Computed values

CaPt₃Si in I4mm, (100) surface, thickness t = 4.0 Å | r2SCAN+SOC (remark: doubtful: it includes the strain energy of another functional's geometry) | surface energy: 1.42 J/m²
Sc₅InGaN₇ in R3m | MACE-MPA-0 (machine-learned potential) | elastic constant C44: 110.4 GPa | Poisson's ratio (Hill average): 0.229
HfTiNi₂ in P2₁/m, (010) surface, thickness t = 4.0 Å | HSE | density of states within about 0.2 eV of the Fermi level: 0.735 states/eV per atom
SnC in R-3m, Sb substituting for Sn, 1 in 14 | r²SCAN | substitution energy: 1.22 eV
Cr₂Ti₃CN₄ in R3m, substitutional vanadium impurity at the Ti site (site 3 of 3), 1/12 substitution | r2SCAN+rVV10 (remark: doubtful) | density of states within about 0.4 eV of the Fermi level: 0.332 states/eV per atom | spin polarisation near the Fermi level: -5.76 % | net spin moment of the cell: 18.3 μB | largest spin moment on one atom: 2.452 μB
Mg₃IrAu₂ in P4/mmm, (110) surface, thickness t = 11.0 Å | MS0 | work function: 4.32 eV
SrAuP in P-6m2, (11-20) surface, 6.4 Å film | HSE (remark: doubtful: it includes the strain energy of another functional's geometry) | surface energy: 0.85 J/m²
TaWSe₃Te in P3m1, Sb(Ta) defect (next to 3 Se and 3 Te), 1/8 substitution | TM (remark: doubtful: the cells may differ in a second way, such as a distortion that only some of them made, so their differences needn't come from the stated change) | density of states within about 0.4 eV of the Fermi level: 0.348 states/eV per atom
LaSAt in R3̄m, Cl(S) defect, 1/8 substitution | r2SCAN+D3(BJ) | substitution energy: 0.70 eV
ReOCl₄ in I4, S(O) defect, 1/5 substitution | rVV10 | calculated gap between filled and empty levels: 0.038 eV
CsCo2S2 in I4/mmm, (101) surface, 7.1 Å film | BLYP (remark: doubtful: it includes the strain energy of another functional's geometry) | surface energy: 0.34 J/m²
osbornite (TiN) | r²SCAN | density of states within about 0.4 eV of the Fermi level: 0.404 states/eV per atom
Ga3Al5P8 in R3m, Pb substituting for Ga (site 1 of 3), 1 in 9 | r2SCAN+rVV10 (remark: doubtful) | net spin moment of the cell: 0.250 μB | largest spin moment on one atom: 0.030 μB
Mg2Si in Fm-3m, Bi substituting for Si, 1 in 16 | HSE (remark: doubtful) | substitution energy: 0.17 eV
SrTa2O6, (010) film, about 8 Å thick (on the ordered crystal's own axes) | HSE | calculated smallest direct gap: 5.312 eV
Sr2TiRuO6 in Fm-3m, neutral Ru vacancy, 40-atom cell | GGA-PBEsol | density of states within about 0.4 eV of the Fermi level: 0.376 states/eV per atom | spin polarisation near the Fermi level: 26.74 % | net spin moment of the cell: 4.738 μB | largest spin moment on one atom: 0.868 μB
Sr5InGe2 in Fmmm, neutral Sr vacancy (14-fold site), 32-atom cell | GGA-PBEsol | density of states within about 0.4 eV of the Fermi level: 0.829 states/eV per atom
cubic ZnO₂, (110) surface, thickness t = 8.6 Å | PBEsol+U | electron affinity: 3.93 eV
BeGaSiN₃ in Cc | HSE | energy of formation: -1.06 eV per atom
Sc₂FeIn in P4/mmm, (110) surface, thickness t = 6.7 Å | r²SCAN | net moment: 0.30 μB per atom
Sc₄GaC₂Bi in P6̄m2, (112̄0) surface, thickness t = 6.7 Å | r²SCAN | surface energy: 1.31 J/m²
Cr₃Rh₇ in C2/m, (110) surface, thickness t = 14.4 Å | r²SCAN (remark: not the ground state; doubtful: a reported test of magnetic order or of stability may not show what is said of it) | largest spin moment on one atom: 3.356 μB
Ga6NP3As2 in Pm, neutral As vacancy (site 1 of 2), 24-atom cell, from the pure elements | HSE (remark: doubtful: it includes the strain energy of another functional's geometry) | defect formation energy: 3.02 eV
Sr₂Ca₂MgAg in P1̄ | PET-OMat-S (machine-learned potential) | volume: 38.2 Å³ per atom